1. amorphous HfO₂ (6.7 F nm⁻²), ligand transfer F* + Si(CH3)3(NMe2) → NMe2* + SiF(CH3)3, which hands NMe2 to a top Hf atom (originally bonded to 5 F and 1 O), 1.19 nm² slab cell: r2SCAN+rVV10 (remark: one patch of a glass that a learned potential made; the surface is metastable, as it has a lower form) transition-state Bader charge of the reacting Hf atom 2.79 e, transition-state Bader charge of the reacting F atom -0.85 e, transition-state Bader charge of the reacting Si atom 2.97 e, transition-state Bader charge of the reacting N atom -1.24 e